compound & case & functional & remark & result \\
\hline
SiOCH, modeled as methylated amorphous SiO$_{2}$ with 2.8 Si-CH$_{3}$ and 1.4 OH per nm² & reaction O-H* + HfCpCl3 → O-HfCl3* + CpH (HfCpCl3 = trichloro(cyclopentadienyl)hafnium), A = 1.45 nm² per cell & optB88-vdW//r2SCAN+rVV10 & r2SCAN+rVV10 missed its lab check on barriers; one patch of a glass that a learned potential made; the slab may have a lower form & energy barrier with respect to the adsorbed state 1.06 eV; ΔE‡ relative to the separated reactants 0.19 eV \\
hydroxylated anatase TiO2(001), with 4.7 terminal OH per nm² & reaction O-H* + HfCl4 → O-HfCl3* + HCl (first ligand exchange), 1.28 nm² cell & HSE06-D3(BJ)//r2SCAN+rVV10 & r2SCAN+rVV10 missed its lab check on barriers; a lower path may exist & activation energy with respect to the adsorbed reactant 0.73 eV; ΔE$_{TS}$ with reactants at infinite separation as reference -0.82 eV; reverse activation barrier measured from the adsorbed final state 0.47 eV; overall energy barrier including desorption (largest rise from any state to a later one) 0.73 eV \\
fluorinated monoclinic HfO2(-111), with 18.3 F per nm² & ligand transfer F* + TiCl4 → Cl* + TiFCl3, which hands Cl to a top Hf atom (originally bonded to 5 F and 3 O; already with 1 Cl in place of as many F), 1.31 nm² cell & HSE06-D3(BJ)//r2SCAN+rVV10 & r2SCAN+rVV10 missed its lab check on barriers; the saddle may be that of another motion; the starting surface has a lower form; the surface is metastable, as it has a lower form & reaction barrier with respect to the adsorbed reactant 0.40 eV; saddle-point energy relative to the separated reactants -0.32 eV; E$_{a}$,reverse relative to an intermediate 0.03 eV \\
otherwise hydrogen-covered 4H-SiC(000$\bar{1}$) & reaction NH2* → NH* + H* (decomposition of an adsorbed fragment; the group's H moves to a surface C atom that is two bonds from its site) at two neighbouring top atoms (C-NH2 and bare C), A = 0.98 nm² per surface cell & rev-vdW-DF2//r2SCAN+rVV10 & r2SCAN+rVV10 missed its lab check on barriers & activation energy barrier (E$_{a}$) 1.01 eV; activation energy of the reverse reaction 1.37 eV \\
hydroxylated monoclinic ZrO$_{2}$($\bar{1}$11) with 4.5 bridging OH nm⁻² & reaction HfCpCl3 → Hf(C5H5)Cl2* + Cl* (HfCpCl3 = trichloro(cyclopentadienyl)hafnium), A = 1.33 nm² per cell & rev-vdW-DF2//r2SCAN+rVV10 & r2SCAN+rVV10 missed its lab check on barriers; includes a rearrangement of the surface & energy barrier with respect to the adsorbed state 0.75 eV \\
Ru(0001) clean surface & reaction EtSH → SEt* + H* (dissociative adsorption), A = 1.01 nm² per surface cell & r2SCAN+rVV10 & this method missed its lab check on barriers; no saddle was found; the barrier from the intact adsorbed state is unknown & ΔE‡ (from the start of the path) 0.00 eV \\
(10$\bar{1}$0)-oriented AlN functionalized with a single NH$_{2}$ at every surface Al site and a single H at every surface N site & reaction N-AlMeCl* + H → N-AlCl(CH2)* + H2 (hydrogen abstraction by a radical; following N-H* + AlMe2Cl → N-AlMeCl* + CH4; the grafted Al is bonded to one N and one NH2 of the surface), in-plane supercell area of 0.93 nm² & rev-vdW-DF2//r2SCAN+rVV10 & not checked against measurements & ΔE‡ relative to the adsorbed reactants 0.23 eV; saddle-point energy relative to the reactant asymptote 0.02 eV; E(TS) − E(adsorbed products) 0.37 eV; overall energy barrier including desorption (largest rise from any state to a subsequent one) 0.23 eV \\
hydrogen-covered silicon (001)-2×1 surface with a single tin atom in the nearest like top-layer site without a bond to the reaction site & reaction H* + H* → H2(g) (recombinative desorption) at neighbouring atoms of two dimers in one row (Si-H and Si-H), A = 2.36 nm² per surface cell & RPBE//r2SCAN+rVV10 & r2SCAN+rVV10 missed its lab check on barriers & activation energy barrier (E$_{a}$) 2.12 eV; reverse activation barrier measured from the adsorbed final state 0.01 eV; overall energy barrier including desorption (largest rise from any state to a later one) 2.12 eV \\